DFT results

silicon nitride, Si knock-on, β-Si3N4 structure, bonded to 4 N, 182-atom cell at 0 K, kicked along [0.18 -0.36 0.18 -1], 49° from pointing at a bonded neighbour, on a line that passes 0.8 Å from the Si atom 4.1 Å ahead, one trajectory after a recoil of 67.5 eV by r²SCAN molecular dynamics → potential energy over the perfect crystal's (at 3.67 fs) 7.70 eV, potential energy over the perfect crystal's (at 5.3 fs) 10.37 eV, potential energy over the perfect crystal's (at 7.56 fs) 11.72 eV, potential energy over the perfect crystal's (at 11.1 fs) 16.80 eV, potential energy over the perfect crystal's (at 16.17 fs) 32.77 eV, potential energy over the perfect crystal's (at 24.57 fs) 32.67 eV
Si (space group Fd-3m), recoiling Si atom, bonded to 4 Si, 144-atom cell at 0 K, kicked about 3° off [-1-1-1], 69° from pointing at a bonded neighbour, on a line that passes 2.0 Å from the Si atom 4.0 Å ahead, one trajectory after a recoil of 10.9 eV by HSE06 on r²SCAN geometries (remark: not checked against measurements) → potential energy over the perfect crystal's (at the trajectory's highest frame) 10.12 eV
cubic ordered Si0.5Ge0.5 (space group F-43m), Si knock-on, PKA coordinated by 4 Ge, 144-atom supercell, 0 K, recoil about 3° off [110] and 38° from the direction to a bonded neighbor, impact parameter 0.2 Å with the Si atom 3.9 Å ahead, single trajectory, PKA energy 20.6 eV by PBEsol on r²SCAN geometries (remark: not checked against measurements) → potential energy over the perfect crystal's (at the trajectory's highest frame) 13.24 eV
aluminum oxide, O knock-on, corundum, CN = 4 (Al), 190 atoms, 0 K, one run with E_PKA = 42.8 eV, directed ≈3° off a bond toward that neighbor, 3° off a PKA-to-ligand vector, 120° off [0001], impact parameter b = 0.1 Å to Al 1.9 Å ahead by r²SCAN molecular dynamics → potential energy over the perfect crystal's (at 2.48 fs) 6.98 eV, potential energy over the perfect crystal's (at 4 fs) 23.95 eV, potential energy over the perfect crystal's (at 5.79 fs) 23.40 eV, potential energy over the perfect crystal's (at 8.87 fs) 9.05 eV, potential energy over the perfect crystal's (at 12.83 fs) 15.12 eV, potential energy over the perfect crystal's (at 18.31 fs) 13.51 eV